Relaxed structures from a DFT study of these cases:
- atomic Si on the Al/Ru-terminated RuAl(110) surface; 1.3 Si atoms/nm²
- subsurface interstitial Si under the Al/Ru-terminated RuAl(110) surface; 1.3 Si atoms/nm²
- inward diffusion of Si at the Al/Ru-terminated RuAl(110) surface; 1.3 Si atoms/nm²
- outward diffusion of Si at the Al/Ru-terminated RuAl(110) surface; 1.3 Si atoms/nm²
- the transition state for diffusion of Si into the Al/Ru-terminated RuAl(110) surface; 1.3 Si atoms/nm²

They can include metastable forms, forms that only their symmetry keeps from distorting, and reference structures, such as a clean host or a free molecule. Many lattices were held, and may come from another functional. Learned potentials proposed many of the starting structures, and made any amorphous part.

A slab (36 Al, 36 Ru and 1 Si atoms), relaxed in rev-vdW-DF2 with the first 24 atoms held:
73
Lattice="8.9748 0 0 -2.9916 8.4615 0 0 0 24.1" pbc="T T F"
Ru 4.487 0 5.5
Al 1.994 0.705 5.5
Ru -0.499 1.41 5.5
Al 5.983 2.115 5.5
Ru 3.49 2.821 5.5
Al 0.997 3.526 5.5
Ru -1.496 4.231 5.5
Al 4.986 4.936 5.5
Ru 2.493 5.641 5.5
Al 0 6.346 5.5
Ru -2.493 7.051 5.5
Al 3.989 7.756 5.5
Al 0 0 7.615
Ru 6.482 0.705 7.615
Al 3.989 1.41 7.615
Ru 1.496 2.115 7.615
Al -0.997 2.821 7.615
Ru 5.485 3.526 7.615
Al 2.992 4.231 7.615
Ru 0.499 4.936 7.615
Al -1.994 5.641 7.615
Ru 4.487 6.346 7.615
Al 1.994 7.051 7.615
Ru -0.499 7.756 7.615
Ru 4.488 0.003 9.721
Al 1.995 0.705 9.718
Ru 8.476 1.407 9.721
Al 5.984 2.115 9.711
Ru 3.491 2.819 9.721
Al 0.999 3.517 9.712
Ru -1.495 4.232 9.724
Al 4.986 4.936 9.712
Ru 2.493 5.639 9.724
Al -0.001 6.354 9.712
Ru -2.493 7.052 9.721
Al 3.988 7.757 9.711
Al 0.002 0 11.846
Ru 6.482 0.705 11.828
Al 3.988 1.409 11.846
Ru 1.499 2.108 11.843
Al -0.994 2.815 11.841
Ru 5.488 3.525 11.827
Al 2.995 4.225 11.84
Ru 0.499 4.935 11.815
Al -1.996 5.646 11.84
Ru 4.485 6.347 11.827
Al 1.993 7.056 11.841
Ru -0.5 7.763 11.843
Al 5.991 2.118 13.931
Al 0.987 3.545 13.906
Ru 7.478 4.231 13.936
Al 4.987 4.935 13.927
Ru 2.496 5.639 13.936
Al 0.012 6.325 13.906
Al 3.984 7.752 13.93
Ru 4.483 -0.001 13.956
Al 1.996 0.704 13.982
Ru -0.492 1.409 13.956
Ru 3.485 2.818 13.954
Ru -2.485 7.052 13.954
Ru 6.484 0.704 16.026
Al 4.006 1.419 16.034
Ru 5.489 3.529 16.027
Ru 0.5 4.935 16.029
Ru 4.486 6.341 16.027
Al 5.969 8.451 16.034
Ru 1.475 2.172 16.096
Al 7.959 2.829 16.071
Al 3.002 4.245 16.07
Al 6.972 5.624 16.07
Al 2.016 7.041 16.07
Ru -0.474 7.698 16.096
Si 1.996 0.704 17.767

A slab (36 Al, 36 Ru and 1 Si atoms), relaxed in rev-vdW-DF2 with the first 24 atoms held:
73
Lattice="8.9748 0 0 -2.9916 8.4615 0 0 0 24.1" pbc="T T F"
Ru 4.487 0 5.5
Al 1.994 0.705 5.5
Ru -0.499 1.41 5.5
Al 5.983 2.115 5.5
Ru 3.49 2.821 5.5
Al 0.997 3.526 5.5
Ru -1.496 4.231 5.5
Al 4.986 4.936 5.5
Ru 2.493 5.641 5.5
Al 0 6.346 5.5
Ru -2.493 7.051 5.5
Al 3.989 7.756 5.5
Al 0 0 7.615
Ru 6.482 0.705 7.615
Al 3.989 1.41 7.615
Ru 1.496 2.115 7.615
Al -0.997 2.821 7.615
Ru 5.485 3.526 7.615
Al 2.992 4.231 7.615
Ru 0.499 4.936 7.615
Al -1.994 5.641 7.615
Ru 4.487 6.346 7.615
Al 1.994 7.051 7.615
Ru -0.499 7.756 7.615
Al 1.996 0.704 9.713
Ru -0.498 1.409 9.718
Al 5.983 2.113 9.713
Ru 3.49 2.822 9.726
Al 0.997 3.528 9.713
Ru -1.496 4.23 9.719
Al 4.986 4.939 9.713
Ru 2.494 5.642 9.722
Al 0.001 6.345 9.713
Ru -2.493 7.053 9.718
Al 3.989 7.757 9.719
Ru 1.496 8.46 9.721
Al 8.974 0 11.836
Ru 6.484 0.705 11.839
Al 3.991 1.407 11.845
Ru 1.497 2.12 11.828
Al -0.996 2.821 11.826
Ru 5.483 3.526 11.826
Al 2.991 4.235 11.848
Ru 0.499 4.938 11.838
Al -1.994 5.641 11.827
Ru 4.49 6.347 11.839
Al 2 7.053 11.848
Ru -0.497 7.752 11.829
Al 2.016 0.713 13.909
Ru -0.495 1.403 13.949
Al 5.98 2.126 13.924
Al 1.001 3.523 13.947
Ru -1.494 4.23 13.923
Al 4.993 4.926 13.929
Al -0.005 6.349 13.946
Al 3.975 7.752 13.949
Ru 3.491 2.823 13.951
Ru 2.496 5.642 13.959
Ru -2.496 7.061 13.951
Ru 1.498 8.46 13.959
Si 0.008 0.006 15.894
Ru 1.457 2.062 16.028
Ru 5.48 3.516 16.029
Ru 0.515 4.949 16.032
Al 2.002 7.072 16.048
Ru -0.57 7.766 16.03
Ru 6.542 0.764 16.067
Al 3.982 1.397 16.074
Al -0.987 2.877 16.073
Al 2.99 4.221 16.081
Al -1.965 5.596 16.072
Ru 4.563 6.344 16.066
Al 4.119 7.807 17.929

A slab (36 Al, 36 Ru and 1 Si atoms), relaxed in rev-vdW-DF2 with the first 24 atoms held:
73
Lattice="8.9748 0 0 -2.9916 8.4615 0 0 0 24.1" pbc="T T F"
Ru 4.487 0 5.5
Al 1.994 0.705 5.5
Ru -0.499 1.41 5.5
Al 5.983 2.115 5.5
Ru 3.49 2.821 5.5
Al 0.997 3.526 5.5
Ru -1.496 4.231 5.5
Al 4.986 4.936 5.5
Ru 2.493 5.641 5.5
Al 0 6.346 5.5
Ru -2.493 7.051 5.5
Al 3.989 7.756 5.5
Al 0 0 7.615
Ru 6.482 0.705 7.615
Al 3.989 1.41 7.615
Ru 1.496 2.115 7.615
Al -0.997 2.821 7.615
Ru 5.485 3.526 7.615
Al 2.992 4.231 7.615
Ru 0.499 4.936 7.615
Al -1.994 5.641 7.615
Ru 4.487 6.346 7.615
Al 1.994 7.051 7.615
Ru -0.499 7.756 7.615
Ru -1.509 4.279 9.645
Ru 4.498 0.013 9.733
Al 1.998 0.697 9.747
Ru 8.481 1.393 9.707
Al 5.983 2.115 9.727
Ru 3.481 2.805 9.732
Al 1.004 3.517 9.727
Al 4.966 4.926 9.73
Ru 2.495 5.64 9.727
Al 0.018 6.367 9.727
Ru 6.485 7.028 9.69
Al 3.985 7.753 9.748
Al -1.045 2.968 11.599
Ru 0.518 4.954 11.838
Al 6.989 5.607 11.825
Al 2.02 7.078 11.847
Al 6.023 8.339 11.752
Ru 6.589 0.756 11.942
Al 3.98 1.389 11.872
Ru 1.382 2.071 11.943
Ru 5.454 3.511 11.855
Al 2.977 4.204 11.855
Ru 4.502 6.322 11.88
Ru -0.494 7.733 11.884
Si 8.393 1.629 13.593
Ru 7.533 4.054 13.901
Al 2.053 0.649 13.988
Al 5.843 2.123 14.003
Ru 3.431 2.796 14.002
Al 1.069 3.614 13.964
Al 5.005 4.891 13.999
Ru 2.516 5.658 13.968
Al 0.011 6.301 13.99
Ru -2.472 7.005 13.988
Al 4.001 7.711 13.966
Ru 1.542 8.431 14.016
Ru -0.131 0.46 15.601
Al -1.925 5.466 16.021
Ru 6.421 0.638 16.088
Al 3.932 1.375 16.144
Ru 1.536 2.186 16.104
Ru 5.484 3.446 16.091
Al 3.102 4.336 16.114
Ru 0.567 4.832 16.07
Ru 4.61 6.427 16.109
Ru -0.57 7.695 16.112
Al 7.931 2.833 16.183
Al 1.97 6.991 16.155
Al -2.596 7.507 17.561

A slab (36 Al, 36 Ru and 1 Si atoms), relaxed in rev-vdW-DF2 with the first 24 atoms held:
73
Lattice="8.9748 0 0 -2.9916 8.4615 0 0 0 24.1" pbc="T T F"
Ru 4.487 0 5.5
Al 1.994 0.705 5.5
Ru -0.499 1.41 5.5
Al 5.983 2.115 5.5
Ru 3.49 2.821 5.5
Al 0.997 3.526 5.5
Ru -1.496 4.231 5.5
Al 4.986 4.936 5.5
Ru 2.493 5.641 5.5
Al 0 6.346 5.5
Ru -2.493 7.051 5.5
Al 3.989 7.756 5.5
Al 0 0 7.615
Ru 6.482 0.705 7.615
Al 3.989 1.41 7.615
Ru 1.496 2.115 7.615
Al -0.997 2.821 7.615
Ru 5.485 3.526 7.615
Al 2.992 4.231 7.615
Ru 0.499 4.936 7.615
Al -1.994 5.641 7.615
Ru 4.487 6.346 7.615
Al 1.994 7.051 7.615
Ru -0.499 7.756 7.615
Ru 4.485 0.007 9.731
Al 1.991 0.705 9.719
Ru -0.496 1.419 9.73
Al 5.985 2.118 9.707
Ru 3.487 2.808 9.729
Al 1 3.526 9.711
Ru -1.49 4.228 9.73
Al 4.99 4.915 9.695
Ru 2.491 5.642 9.724
Al 0.001 6.346 9.715
Ru -2.489 7.048 9.729
Al 3.986 7.773 9.678
Ru 4.484 6.366 11.741
Ru 6.48 0.695 11.81
Ru 1.491 2.128 11.84
Ru 5.487 3.509 11.826
Al 2.993 4.223 11.843
Ru 0.496 4.924 11.83
Al -1.985 5.627 11.849
Ru -0.491 7.757 11.833
Al 0.01 0.021 11.852
Al 3.985 1.405 11.884
Al 7.975 2.816 11.889
Al 1.98 7.053 11.857
Al 4.946 5.046 13.761
Al 2.009 0.734 13.921
Al 6.003 2.056 13.894
Ru 2.472 5.62 13.935
Al -0.002 6.337 13.934
Ru -2.468 7.058 13.927
Al 4.016 7.667 13.852
Ru 4.526 0.002 14.018
Ru 8.444 1.384 14.019
Ru 3.569 2.874 14.041
Al 0.969 3.516 13.959
Ru 7.37 4.214 14.057
Si 5.399 3.828 15.908
Ru 6.548 0.516 16.012
Ru 1.498 2.067 16.043
Ru 0.462 4.951 16.05
Ru 4.535 6.178 16.04
Ru -0.457 7.817 16.029
Al 3.977 1.441 16.133
Al 2.826 4.24 16.111
Al -1.899 5.799 16.101
Al 1.997 6.973 16.103
Al -2.957 8.387 16.088
Al -0.948 2.835 16.154
Ru 5.952 2.235 17.473

A slab (36 Al, 36 Ru and 1 Si atoms), relaxed in rev-vdW-DF2 with the first 24 atoms held:
73
Lattice="8.9748 0 0 -2.9916 8.4615 0 0 0 24.1" pbc="T T F"
Ru 4.487 0 5.5
Al 1.994 0.705 5.5
Ru -0.499 1.41 5.5
Al 5.983 2.115 5.5
Ru 3.49 2.821 5.5
Al 0.997 3.526 5.5
Ru -1.496 4.231 5.5
Al 4.986 4.936 5.5
Ru 2.493 5.641 5.5
Al 0 6.346 5.5
Ru -2.493 7.051 5.5
Al 3.989 7.756 5.5
Al 0 0 7.615
Ru 6.482 0.705 7.615
Al 3.989 1.41 7.615
Ru 1.496 2.115 7.615
Al -0.997 2.821 7.615
Ru 5.485 3.526 7.615
Al 2.992 4.231 7.615
Ru 0.499 4.936 7.615
Al -1.994 5.641 7.615
Ru 4.487 6.346 7.615
Al 1.994 7.051 7.615
Ru -0.499 7.756 7.615
Al 2.022 0.713 9.688
Al 5.988 2.121 9.688
Ru 3.491 2.833 9.732
Al 0.992 3.521 9.715
Ru -1.494 4.24 9.716
Al 4.991 4.948 9.707
Ru 2.489 5.624 9.733
Al -0.004 6.352 9.714
Al 3.968 7.726 9.665
Ru 1.494 8.46 9.731
Ru -0.481 1.379 9.76
Ru -2.5 7.078 9.76
Ru 6.539 0.685 11.744
Al 3.977 1.41 11.841
Ru 1.475 2.081 11.818
Al -1.005 2.873 11.832
Ru 5.472 3.522 11.798
Ru 0.499 4.946 11.83
Ru 4.522 6.383 11.82
Al 1.994 7.041 11.843
Ru -0.554 7.764 11.824
Si -2.976 8.443 11.839
Al 2.989 4.231 11.88
Al 6.989 5.608 11.87
Al 6.025 2.012 13.786
Al 3.944 7.815 13.835
Al 2.023 0.728 13.941
Ru -0.466 1.386 13.853
Al 1.005 3.538 13.906
Al 5.001 4.928 13.881
Al -0.024 6.342 13.932
Ru 1.48 8.448 13.906
Ru 3.551 2.841 14.01
Ru 7.435 4.203 14.007
Ru 2.545 5.669 14.036
Ru 6.419 7.067 13.987
Ru 5.559 3.282 15.946
Ru 6.508 0.626 16.016
Ru 1.533 2.189 16.017
Ru 0.506 4.913 16.018
Ru -0.567 7.76 16.022
Al 0.072 0.19 16.054
Al 3.946 1.32 16.09
Al -0.931 2.775 16.053
Al 1.813 7.113 16.077
Al 2.995 4.253 16.172
Al -1.96 5.636 16.155
Al 4.401 6.623 16.154
Ru 5.06 4.797 17.575

A slab (36 Al, 36 Ru and 1 Si atoms), relaxed in rev-vdW-DF2 with the first 24 atoms held:
73
Lattice="8.9748 0 0 -2.9916 8.4615 0 0 0 24.1" pbc="T T F"
Ru 4.487 0 5.5
Al 1.994 0.705 5.5
Ru -0.499 1.41 5.5
Al 5.983 2.115 5.5
Ru 3.49 2.821 5.5
Al 0.997 3.526 5.5
Ru -1.496 4.231 5.5
Al 4.986 4.936 5.5
Ru 2.493 5.641 5.5
Al 0 6.346 5.5
Ru -2.493 7.051 5.5
Al 3.989 7.756 5.5
Al 0 0 7.615
Ru 6.482 0.705 7.615
Al 3.989 1.41 7.615
Ru 1.496 2.115 7.615
Al -0.997 2.821 7.615
Ru 5.485 3.526 7.615
Al 2.992 4.231 7.615
Ru 0.499 4.936 7.615
Al -1.994 5.641 7.615
Ru 4.487 6.346 7.615
Al 1.994 7.051 7.615
Ru -0.499 7.756 7.615
Al 2.062 0.746 9.616
Al 5.984 2.152 9.61
Al 5.005 4.917 9.636
Al 3.922 7.712 9.598
Ru 3.485 2.839 9.739
Al 0.973 3.53 9.699
Ru -1.495 4.232 9.732
Ru 2.497 5.632 9.75
Al 0.007 6.322 9.654
Ru 4.495 0.013 9.801
Ru 8.452 1.34 9.902
Ru -2.507 7.093 9.875
Si 0.94 0.151 11.777
Ru 6.085 1.132 11.912
Al 3.724 1.476 11.881
Ru 1.454 2.299 11.9
Al -0.992 2.934 11.876
Ru 5.471 3.533 11.924
Al 2.91 4.2 11.89
Ru 0.515 4.993 11.889
Al -1.92 5.593 11.859
Ru 4.519 5.956 11.888
Al 2.253 7.041 11.886
Ru -0.163 7.554 11.894
Al 4.819 8.199 11.934
Ru 6.437 7.129 13.793
Ru 8.402 1.379 13.858
Ru 4.468 0.025 13.959
Ru 3.46 2.849 14.032
Ru 7.449 4.259 14.009
Ru 2.491 5.64 14.017
Al 2.007 0.756 14.07
Al 0.945 3.556 14.066
Al -0.01 6.322 14.112
Al 5.948 2.178 14.223
Al 4.985 4.936 14.174
Al 3.882 7.736 14.225
Al 8.949 0.013 16.045
Ru 1.46 2.118 16.097
Al 7.967 2.813 16.101
Ru 0.475 4.942 16.148
Al -2.009 5.695 16.103
Ru -0.534 7.795 16.092
Ru 6.465 0.723 16.198
Al 3.976 1.431 16.157
Ru 5.475 3.562 16.226
Al 2.968 4.245 16.17
Ru 4.482 6.363 16.174
Al 1.953 7.069 16.156

A slab (36 Al, 36 Ru and 1 Si atoms), relaxed in rev-vdW-DF2 with the first 24 atoms held:
73
Lattice="8.9748 0 0 -2.9916 8.4615 0 0 0 24.1" pbc="T T F"
Ru 4.487 0 5.5
Al 1.994 0.705 5.5
Ru -0.499 1.41 5.5
Al 5.983 2.115 5.5
Ru 3.49 2.821 5.5
Al 0.997 3.526 5.5
Ru -1.496 4.231 5.5
Al 4.986 4.936 5.5
Ru 2.493 5.641 5.5
Al 0 6.346 5.5
Ru -2.493 7.051 5.5
Al 3.989 7.756 5.5
Al 0 0 7.615
Ru 6.482 0.705 7.615
Al 3.989 1.41 7.615
Ru 1.496 2.115 7.615
Al -0.997 2.821 7.615
Ru 5.485 3.526 7.615
Al 2.992 4.231 7.615
Ru 0.499 4.936 7.615
Al -1.994 5.641 7.615
Ru 4.487 6.346 7.615
Al 1.994 7.051 7.615
Ru -0.499 7.756 7.615
Al 1.99 0.731 9.696
Ru 8.471 1.417 9.729
Al 5.979 2.116 9.71
Ru 3.49 2.837 9.731
Al 0.998 3.514 9.707
Ru 7.478 4.221 9.732
Al 4.99 4.937 9.716
Ru 2.494 5.632 9.732
Al 0.001 6.337 9.68
Ru -2.492 7.055 9.725
Al 3.988 7.757 9.714
Ru 1.495 8.459 9.725
Al 8.939 0.008 11.824
Ru 6.477 0.716 11.829
Al 4.002 1.434 11.823
Ru 5.495 3.521 11.838
Ru 0.5 4.938 11.788
Al 6.972 5.63 11.845
Ru 4.474 6.339 11.833
Al 2.002 7.05 11.85
Ru -0.511 7.776 11.768
Ru 1.498 2.104 11.868
Al -0.99 2.817 11.895
Al 2.991 4.222 11.894
Si 2.026 0.595 13.747
Al -0.022 6.398 13.798
Ru 4.461 0.028 13.912
Al 0.954 3.627 13.903
Al 4.962 4.909 13.914
Ru -2.495 7.08 13.906
Al 3.99 7.769 13.924
Al 5.998 2.119 13.952
Ru -1.482 4.254 14.007
Ru 2.456 5.645 14.011
Ru -0.349 1.418 14.068
Ru 3.365 2.727 14.064
Ru -0.544 7.913 15.921
Ru 6.539 0.706 16.02
Al 1.556 1.871 16.022
Ru 5.462 3.571 16.027
Ru 0.405 5.205 16.019
Ru 4.439 6.279 16.015
Al 4.178 1.382 16.144
Al 6.914 5.712 16.065
Al 2.017 7.158 16.088
Al 5.886 8.275 16.137
Al 7.925 2.845 16.173
Al 2.972 4.216 16.161
Ru 0.942 3.618 17.572
